Calculated properties

According to HSEsol, a silicon-for-germanium substitution in Sc₂Rh₅B₂Ge (#127) (1 in 4) has a D(E) averaged from about 0.4 eV below to about 0.4 eV above E_F of 0.170 states/eV per atom.
According to rVV10, a two-dimensional crystal of vanadium(IV) oxybromide (VOBr₂) (#71) (1 layer) has a cleaving energy of 0.3 J m⁻².